We ran HSE06 on substitutional fluorine on the oxygen site paired with a hydrogen interstitial defect (F_O–H_i) in alpha-Al2O3 (charge +1, spin 1/2, about C1 symmetry, nucleus: Al with 5 O at 1.86 to 1.95 Å, 1 H at 1.93 Å and 1 F at 2.03 Å, 1.93 Å from the atom with the most spin) (remark: this charge is never the stable one; the isotropic part lacks core polarization) and found that its aluminum-27 A-tensor principal value closest to zero is -12.8 MHz, its principal ²⁷Al hyperfine coupling of second-largest magnitude is -24.1 MHz and its largest-magnitude principal component of A(²⁷Al) is -24.8 MHz.